DFT results

BaPbSn2O6 [Amm2] (+3% biaxial strain in the (001) plane, other dimensions held) was studied in SevenNet-l3i5 (machine-learned potential), where its total energy per atom referenced to zero strain equals 23.87 meV atom⁻¹ and its average in-plane stress (tensile positive) equals 8.184 GPa.
Within MACE-MPA-0 (machine-learned potential), ScGaAl₂P₄ [P4/mmm, tetragonal] (+3% biaxial (001) strain at constant perpendicular cell length) is found to have a total energy per atom referenced to zero strain of 20.79 meV atom⁻¹ and an average in-plane stress (tensile positive) of 5.854 GPa.
CuAu-I ordered InGaAs2 [P-4m2] (-0.75% biaxial strain in the (001) plane) was studied in GGA-PBEsol, where its total energy per atom referenced to zero strain equals 0.835 meV atom⁻¹ and its average in-plane stress (tensile positive) equals -0.683 GPa.
Y3TlZnP4 [P-43m] (-1.6% biaxial strain in the (001) plane) was studied in PET-OMAD-S (machine-learned potential), where its total energy per atom referenced to zero strain equals 2.878 meV atom⁻¹ and its average in-plane stress (tensile positive) equals -0.996 GPa.